Calculated properties

a (001) superlattice of perovskite BaTiO3 and BaSnO3, 2 and 2 cation planes in turn, stress-free, space group Amm2 by r2SCAN+rVV10 (remark: not checked against measurements) => largest displacement of O from its ideal site 0.12 Å
perovskite CaTiO3 with 1 Cd for Ca in 8 formula units, stress-free, space group Pm by r2SCAN+rVV10 (remark: not checked against measurements) => largest displacement of O from its ideal site 0.49 Å
(111)-stacked superlattice of perovskite-structured BaTiO3 and CaTiO3, 1 and 1 cation planes in turn, stress-free, space group R3 by r2SCAN+rVV10 (remark: not checked against measurements) => largest displacement of O from its ideal site 0.29 Å
rutile-type TiO2 with 2 Al and 1 Mo substituted on the Ti sublattice per 8-formula-unit cell, lowest-energy atomic arrangement found, Imm2 after optimization at zero stress by r2SCAN+rVV10 (remark: not checked against measurements; another form of the cell is lower in this method; functionals give different space groups) => largest displacement of O from its ideal site 0.05 Å